Simulation summary

Q: What does r²SCAN+rVV10 give for an unsupported (110) slab of rutile TiO₂ (space group P42/mnm) containing 4 cation layers (lattice relaxed parallel to the surface, original as-cut areas, both faces bare) (remark: not checked against measurements; these methods wrongly put other TiO2 phases below rutile)?
A: The relative energy with respect to the bulk rutile phase (P42/mnm) is 245.1 meV per cation.

Q: What does r²SCAN+rVV10 give for a single GeSe sheet adopting the SnS crystal structure (under +1% biaxial strain, relaxed from a polar initial structure) (remark: not checked against measurements)?
A: The shortest Ge–Se bond length for 5-coordinate Ge is 2.52 angstrom and the max d(Ge-Se) for CN(Ge) = 5 is 3.50 angstrom.

Task: estimate the r²SCAN-D4//ωB97X-D3(BJ) result for the gas-phase dissociative ionization e⁻ + MoCpBr → MoBr + Cp⁺ + 2 e⁻ (remark: not checked against measurements).
Answer: minimum energy thermochemically required for the reaction at 0 K 11.75 eV

Q: What does RPBE on r²SCAN geometries give for vacancy-mediated manganese diffusion in ScAl₃ (Pm3̄m, cubic) (substituting for Al, as a complex with a vacant Al site)?
A: The magnetic moment of Mn at the transition state is 3.37 Bohr magnetons.

Task: estimate the DD-PBE0 on HSE06 geometries result for Ir on Si's site in α-quartz SiO2 (P3221) (charge +2, spin 1/2, about C2 symmetry, nucleus: Si with 4 O at 1.58 to 1.74 Å, 3.23 Å from the atom with the most spin, mean of 2 alike).
Answer: net spin within the atom's Voronoi cell 0.000 electrons

Task: estimate the r2SCAN meta-GGA result for a Ga atom (bonded to 4 O; 3.31 Å from the defect) at an O vacancy holding one H (charge +1; as H on metal; the missing O was bonded to 1 In and 3 Zn; nearest metals In at 2.0 Å, Zn at 2.1 Å, Zn at 2.2 Å, Zn at 2.7 Å and Zn at 3.2 Å) in amorphous In-Ga-Zn-O (In:Ga:Zn = 3:1:1) (remark: such values missed their lab check; a learned potential made the glass).
Answer: C_Q(⁷¹Ga) -23.6 MHz and EFG asymmetry parameter η 0.89

Q: What does RPBE//r²SCAN+rVV10 give for the reaction Et2S → C4H9S* + H* (by C-H scission, on the surface's metal atoms; Et2S = diethyl sulfide) on clean TiN(100) (simulation cell cross-section 1.16 nm²) (remark: r2SCAN+rVV10 missed its lab check on barriers)?
A: The activation barrier relative to the adsorbed state is 1.91 eV and the transition-state level, with the zero of energy at the separated reactants is 1.97 eV.

Q: What does r2SCAN meta-GGA give for a near-interface N dangling bond back-bonded to two Si and one Ga for Si₃N₄ on polar Al₀.₂₅Ga₀.₇₅N faces (1.1 Å into the amorphous Si3N4 from interface 1, the metal face, (0001), of Al0.25Ga0.75N against Si3N4, total charge 0, reaction: N-H + H′2 → N-H′ + HH′) (remark: one path at one site in one model; an end point may not be fully relaxed; not checked against measurements)?
A: The energy of the reaction end point, taking the isolated charge-neutral passivated site plus H₂(g) as zero is 1.74 eV.

Q: What does r2SCAN meta-GGA give for antipolar orthorhombic (Pbca) HfO2 with Gd on 6.25% of the cation sites, Si on 3.12% of the cation sites and compensating vacancies on 1.56% of the O sites (stress-free, one quasi-random Hf29Gd2SiO63 cell) (remark: not checked against measurements)?
A: The shortest axis of the pseudocubic unit cell is 5.037 angstrom, the intermediate pseudocubic lattice constant is 5.092 angstrom and the long-axis lattice parameter of the pseudocubic cell is 5.233 angstrom.

Q: What does transition-state theory with Eckart tunneling on ωB97M-V//ωB97X-D3(BJ) give for the formation of RhH₂(NH₂)(CO)₃ from RhH(CO)₃ and NH₃ by gas-phase oxidative addition (remark: this method missed its lab check on rates; may be far slower at low pressure)?
A: The log₁₀[k∞(100 °C)/(cm³ molec⁻¹ s⁻¹)] is -34.3, the log₁₀[k∞(200 °C)/(cm³ molec⁻¹ s⁻¹)] is -29.8, the log₁₀[k∞(300 °C)/(cm³ molec⁻¹ s⁻¹)] is -26.9 and the log₁₀[k∞(400 °C)/(cm³ molec⁻¹ s⁻¹)] is -24.7.

Q: What does r²SCAN-D4/SMD//B3LYP-D4 give for the H₃PO₄-assisted aqueous reaction Si(NHSiH₃)(OSiH₃)(OH)-NHSiH₃ + H2O (Si–N cleavage, Si oxynitride cluster model) (microsolvated by 3 extra waters, 1 mol/L etchant, associative route) (remark: this method missed its lab check; ωB97M-V's Si-N barriers are far below those from measured etch rates)?
A: The effective activation Gibbs energy at 25 °C (maximum rise above the lowest preceding minimum, reactants included) is 47.9 kJ/mol and the log10 of the per-bond transition state theory rate in s⁻¹ at 25 °C in 1 M etchant is 4.4.

Q: What does LAK on r²SCAN geometries give for an In atom (bonded to 6 O; 3.89 Å from the defect) at interstitial H (charge -1; as a hydroxyl; nearest metals In at 2.7 Å, In at 2.8 Å, In at 2.9 Å, In at 3.0 Å and In at 3.1 Å) in amorphous-phase In₂O₃ (remark: such values missed their lab check, which had only other elements; a learned potential made the glass; it may ionize in a larger cell; metals trap two of the electrons, and in HSE06 such forms are almost never as stable as charge +1)?
A: The nuclear quadrupole interaction constant C_Q(¹¹⁵In) is -84 MHz.